Compound & Space group & System & Theory & Remark & Result \\
\hline
N/NiSi(010) (coverage 14.2 atoms nm⁻², clean starting surface, Pnma cell with b shortest) & - & periodic surface cell, 1.13 nm² in area & rev-vdW-DF2//r2SCAN+rVV10 & a rebuilt layer, which a real surface needn't reach; the starting surface has a lower form & vacuum level relative to the Fermi level 5.25 eV; work function change upon surface modification 0.38 eV \\
H/Ag(111) with 10.4 H atoms nm⁻² adsorbed on the originally clean surface & - & periodic surface cell, 0.86 nm² in area & RPBE//r2SCAN+rVV10 & r2SCAN+rVV10 missed its lab check on level shifts & vacuum level relative to the Fermi level 4.63 eV; work function change upon surface modification 0.37 eV \\
Cl/Au(100) with 8.9 Cl atoms nm⁻² adsorbed on the originally clean surface & - & periodic surface cell, 1.34 nm² in area & rev-vdW-DF2//r2SCAN+rVV10 & a rebuilt layer, which a real surface needn't reach; r2SCAN+rVV10 missed its lab check on level shifts & vacuum level relative to the Fermi level 6.81 eV; work function change upon surface modification 1.51 eV \\
nickel (Ni) & Fm-3m & substrate-free layer, 2.2 nm thick, parallel to the (111) plane, 11-atomic-layer-thick film & r2SCAN on rescaled PBEsol geometries & this method missed its lab check on elements' work functions & workfunction ϕ 4.86 eV \\
initially bare Ir(100), after adsorbing 3.4 Cl per nm² & - & 1.18 nm² cell & RPBE//r2SCAN+rVV10 & r2SCAN+rVV10 missed its lab check on level shifts & vacuum level relative to the Fermi level 5.22 eV; work function change upon surface modification -0.18 eV \\
H/Nb(110) with 26.1 H atoms nm⁻² adsorbed on the originally clean surface & - & periodic surface cell, 0.92 nm² in area & RPBE//r2SCAN+rVV10 & r2SCAN+rVV10 missed its lab check on level shifts & vacuum level relative to the Fermi level 4.20 eV; work function change upon surface modification -0.19 eV \\
tantalum arsenide (TaAs) & I41md & substrate-free layer, 1.17 nm thick, parallel to the (001) plane, asymmetric slab of 8 atomic layers, ordered H adlayer (8.4 atoms/nm²) on the Ta-terminated top surface & PBEsol on rescaled r2SCAN geometries & this method missed its lab check on elements' work functions & electron work function W, mean of the top and bottom sides 5.18 eV \\
one Nb atom on freestanding single-layer graphene hosting a DV(555-777) defect & - & as-landed position, N_sheet = 70 with PBC & r2SCAN+rVV10 & - & work function of the face carrying the atom 3.69 eV \\